First-principles data

| crystal | space group | system | theory | remark | result |
|---|---|---|---|---|---|
| SrPd<sub>2</sub>Ga | P6<sub>3</sub>/mmc | - | SOGGA | - | density of states within about 0.4 eV of the Fermi energy 0.463 states/eV per atom |
| Rb<sub>2</sub>Sb<sub>2</sub>SSe<sub>3</sub> | P1 | Cs<sub>Rb</sub> defect (next to 1 S and 5 Se), 1 in 8 | MN12-SX | - | calculated max. energy gap near E<sub>F</sub> 1.893 eV; calculated energy separation between the highest filled and lowest empty states 1.893 eV |
| ZrTiTa2Ge2 | Cmcm | - | SOGGA11 | - | ΔE<sub>f</sub> -0.7 eV per atom |
| In4GaAlSb6 | C2 | Sn substituting for In (site 1 of 4), 25% Sn | r2SCAN+SOC | - | density of states within about 0.4 eV of the Fermi energy 0.389 states/eV per atom |
| Sc<sub>3</sub>InHf<sub>2</sub>N<sub>6</sub> | Pm | V<sub>Hf</sub><sup>0</sup> defect (site 2 of 2), 24-atom cell, from the pure elements | HSE06 | doubtful: it includes the strain energy of another functional's geometry | E<sub>f</sub> 3.3 eV |
| Cs<sub>2</sub>Cd<sub>2</sub>SnTe<sub>4</sub>(010) surface | C2/m | 4.6 Å film | HSE06 | - | calculated electronic band gap 2.1 eV |
| Sc4CoCu3 | P4/mmm | - | r²SCAN | - | density of states within about 0.4 eV of the Fermi energy 0.653 states/eV per atom; spin polarisation in the vicinity of the Fermi level 3.60 %; largest local magnetic moment (spin contribution) 1.300 Bohr magnetons |
| Sc4GeTe3 | Cmmm | Br substituting for Te (site 2 of 2), 1 in 12 | HSE06 | doubtful: it includes the strain energy of another functional's geometry | substitutional energy 0.8 eV |
| AgCrTiS4 | P2/m | neutral Ti vacancy, 28-atom cell | HSE06 | - | calculated energy separation between the highest filled and lowest empty states 0.000 eV; total spin magnetic moment of the cell 10 Bohr magnetons; largest local magnetic moment (spin contribution) 3.001 Bohr magnetons |
| thortveitite-type indium disilicate | - | B<sub>Si</sub> defect, 1 in 8 | PBEsol | - | substitutional energy 4.0 eV |
| Zr5Ti4Ir4 | I4/m | (110) surface, 22.4 Å film | PET-OMat-S (machine-learned potential) | - | surface energy σ 1.9 J/m² |
| Ag<sub>7</sub>Cu<sub>3</sub> | Amm2 | - | EAM (force field) | - | G<sub>VRH</sub> 36.85 GPa; polycrystalline Young's modulus (Hill) 100.4 GPa; ν<sub>VRH</sub> 0.362; aggregate compressional wave velocity V<sub>P</sub> 4.104 km s⁻¹; polycrystalline transverse sound velocity 1.908 km s⁻¹; Debye temperature from elastic wave velocities 256.5 K |
| NbAuAl | P63/mmc | (11-20) surface, 8.8 Å film | r²SCAN | - | ⟨d<sub>NN</sub>⟩ 2.678 angstrom; film thickness (nucleus to nucleus) 6.876 angstrom; minimum interatomic distance 2.500 angstrom |
| lithium barium phosphate | Cc | - | HSE06 | - | lattice constant a 5.134 angstrom; lattice constant b 8.875 angstrom; lattice constant c 8.681 angstrom |
| ordered Sn<sub>0.8</sub>Ge<sub>0.2</sub>Te(100) surface | I4 | 19.7 Å film | PET-OMat-S (machine-learned potential) | - | surface energy σ 0.2 J/m² |
| Sc<sub>2</sub>TiB<sub>6</sub>(10-10) surface | P6/mmm | 13.9 Å film | r²SCAN | - | surface energy σ 3.1 J/m² |
| La<sub>3</sub>YSc<sub>2</sub>O<sub>6</sub> | C2/m | - | r²SCAN | - | density 4.791 g cm⁻³; ⟨d<sub>NN</sub>⟩ 2.153 angstrom; lattice constant a 6.650 angstrom; lattice constant b 11.51 angstrom; lattice constant c 6.645 angstrom; cell angle beta (conventional cell) 109.5 deg |
| V<sub>3</sub>B<sub>2</sub> | P4/mbm | Cu<sub>V</sub> defect (6-fold site), 16.7% Cu | MS-PBEl | - | density of states within about 0.4 eV of the Fermi energy 0.584 states/eV per atom |
| LaCrF<sub>6</sub> | Fm-3m | Cr<sub>La</sub><sup>0</sup> defect, 32-atom cell | LDA | doubtful | total spin magnetic moment of the cell 9 Bohr magnetons; largest local magnetic moment (spin contribution) 3.015 Bohr magnetons |
| Sb<sub>6</sub>S<sub>4</sub>Se<sub>2</sub>Te<sub>3</sub> | Cm | sheet, 2 layers | LDA | doubtful: the gap is so narrow that the bands may be inverted | hole effective mass (harmonic mean over directions) 0.420 m₀ |
| W4Ir5Zn | P4/mmm | neutral C interstitial, 40-atom cell, from the pure elements | PBEsol | doubtful | E<sub>f</sub> 1.0 eV |
| Mg2Cd3Zn3S8 | Pm | Be substituting for Mg (site 2 of 2), 1 in 4 | DD-RSH-CAM | - | calculated max. energy gap near E<sub>F</sub> 3.538 eV; calculated energy separation between the highest filled and lowest empty states 3.538 eV |
| MgTi<sub>2</sub>Pd<sub>9</sub> | P4/mmm | V<sub>Ti</sub><sup>0</sup> defect, 48-atom cell | r2SCAN+SOC | - | density of states within about 0.4 eV of the Fermi energy 0.717 states/eV per atom |
| Ni<sub>2</sub>ZrGe<sub>2</sub>(100) surface | P4/nmm | 3.8 Å film | HSE06 | - | density of states within about 0.2 eV of the Fermi energy 0.556 states/eV per atom |
| Pt<sub>2</sub>NiAl<sub>4</sub>(10-10) surface | R-3m | 6.0 Å film | LDA | doubtful: it includes the strain energy of another functional's geometry | surface energy σ 1.9 J/m² |
| Pd<sub>5</sub>Bi<sub>2</sub> | P-1 | Pd<sub>i</sub><sup>0</sup> defect, 28-atom cell | r²SCAN | - | displacement d<sub>max</sub> of the most displaced host atom 0.374 angstrom |
| La3CuO6 | P2/m | (110) surface, 12.6 Å film | r²SCAN | - | surface energy σ 0.8 J/m² |
| Sb<sub>2</sub>Te<sub>5</sub> | C2/m | sheet, 2 layers | MACE-MPA-0+D3(BJ) (machine-learned potential) | - | cleavage energy 0.5 J/m² |
| FePtNi | C2 | - | HSE06 | doubtful: it includes the strain energy of another functional's geometry | ΔE<sub>f</sub> -0.4 eV per atom |
| murdochite-type Mg<sub>6</sub>MnO<sub>8</sub> | - | O<sub>i</sub><sup>0</sup> defect, 30-atom cell | LDA | - | total spin magnetic moment of the cell 6 Bohr magnetons; largest local magnetic moment (spin contribution) 2.672 Bohr magnetons |
| K2NaGa3Te6 | C2/m | - | LDA | - | calculated electronic band gap 0.0 eV |
| Sn<sub>3</sub>Ge<sub>2</sub>Si(100) surface | I-4m2 | 8.6 Å film, hydrogen-capped | r2SCAN+D3(BJ) | - | IP 4.6 eV |